When the W_Al-V_Al complex in Al (in the lowest-energy configuration along its migration path) is calculated with RPBE (remark: the same calculation in PBEsol missed its lab check), the Ω_rel is -11.3 Å3.